Simulation summary

Within the study of a defect (r2SCAN+rVV10, against HSE06's band edges), interstitial O in ZrSe2 (space group P-3m1) is found to have a mid-gap defect formation energy in the most favourable chemical-potential limit of 1.83 eV and an interstitial E_f at EF = Eg/2 (elemental chemical potential) of -1.78 eV. L10 GaMn (space group P4/mmm) was studied in r2SCAN meta-GGA, where its elastic shear modulus equals 69 GPa and its Young's modulus of elasticity equals 168 GPa. Within r2SCAN+rVV10, PdTe2 (space group P-3m1) is found to have an interlayer sliding barrier of 14.56 meV/Å² and an energy barrier for interlayer sliding at the more resistant gap if two exist of 14.56 meV/Å². Within the study of a defect (r2SCAN+rVV10, against HSE06's band edges), the Tc_Sn defect in Sn₃O₄ (space group P2₁/c) is found to have a mid-gap defect formation energy in the most favourable chemical-potential limit of 1.03 eV. TiNaRbO₃ (space group C2/c) was studied in r2SCAN meta-GGA, where its E_f equals -2.7 eV per atom. Within r2SCAN+rVV10, Cd2Pb2As3N (space group C2) is found to have an E_f of 0.2 eV per atom. NbScSi (space group P4/nmm) was studied in r2SCAN meta-GGA (remark: the magnetic order is undecided), where its net magnetization equals 0.2 μ_B/atom. Within r2SCAN meta-GGA, Ti3H2 (space group Immm) is found to have a density of 4.23 g/cm^3, a formation energy ΔEcp relative to the most competing phases of 56 meV/atom, a cohesive energy Ec of 4.02 eV per atom and a DOS at EF of 0.77 per eV per atom.